Computed values

compound & symmetry & theory & remark & maximum zone-center phonon frequency (no LO-TO splitting) [cm⁻¹] \\
\hline
ZnInAsSe & R3m & DFT-PBEsol & without LO-TO splitting & 230 \\